First-principles data

r2SCAN+rVV10 predicts that In2NpCl4F2 (space group C2/m, #12) has an electron effective mass of 25.00 m_e.